Calculated properties

Ba<sub>2</sub>InTe<sub>4</sub> [P2<sub>1</sub>/m, no. 11] / HSE06 / DOS within ~0.4 eV of E<sub>F</sub> 0.052 states/eV per atom
Ni<sub>2</sub>Pd<sub>2</sub>Au<sub>3</sub>In<sub>2</sub> [P-1, no. 2], P-1 chemical order, 43% hetero-pairs / r2SCAN / DOS within ~0.4 eV of E<sub>F</sub> 0.454 states/eV per atom / configurational energy (Cm ordering taken as zero) -17.62 meV atom⁻¹
Ti3TaNb2GeSi2 [Ima2] / PBEsol / DOS within ~0.4 eV of E<sub>F</sub> 0.776 states/eV per atom / configurational energy (Amm2 ordering taken as zero) -0.231 meV atom⁻¹
Ga5AlN3As3 [P3m1], +2.4% biaxial strain in the (0001) plane, other dimensions held / r2SCAN / DOS within ~0.4 eV of E<sub>F</sub> 0.092 states/eV per atom / elastic strain energy 13.63 meV atom⁻¹ / average in-plane stress (tensile positive) 5.252 GPa
Sb<sub>3</sub>AsSe<sub>3</sub> [R-3m, no. 166], lattice parameters set to Sb<sub>3</sub>AsTe<sub>3</sub> values / rev-vdW-DF2 / DOS within ~0.4 eV of E<sub>F</sub> 0.203 states/eV per atom
SrPdIn<sub>3</sub>Ga [Cm, no. 8], uniaxial ε_[010] = -1.5%, ε<sub>⊥</sub> = 0 / r2SCAN / DOS within ~0.4 eV of E<sub>F</sub> 0.362 states/eV per atom
Ca3Fe2O5Cl2 [I4/mmm] / r2SCAN / DOS within ~0.4 eV of E<sub>F</sub> 0.193 states/eV per atom / spin polarization ratio near the Fermi energy -57.50 % / maximum atom-resolved spin moment 3.964 μ_B
Fe<sub>5</sub>Pb [P4/mmm, no. 123], ferromagnetic / PBEsol+SOC / DOS within ~0.4 eV of E<sub>F</sub> 0.891 states/eV per atom / maximum atom-resolved spin moment 2.555 μ_B / largest absolute orbital contribution to an atom's magnetic moment 0.085 μ_B